DFT results

compound  symmetry  case  theory  remark  result
Hg2SeTe  P3m1  (11-20) surface, 4.6 Å film  DFT (PBE)  -  average distance from each atom to its closest neighbor 2.653 Å; distance between the top and bottom atomic planes of the slab 2.983 Å; closest atom–atom distance 2.602 Å
WMoN2  P63/mmc  neutral Mo vacancy, 32-atom cell, from the pure elements  DFT-LDA  doubtful: it includes the strain energy of another functional's geometry  formation enthalpy 0.4 eV
MgCd₂Zn₂Te₅ (magnesium cadmium zinc telluride)  R3m, #160  (11-20) surface, 8.9 Å thick film  HSE06 hybrid DFT  -  valence band maximum below the vacuum level 5.9 eV
HfTiSi4  Amm2  (010) surface, 5.4 Å film  DFT (PBEsol)  -  surface formation energy 2.3 J m-2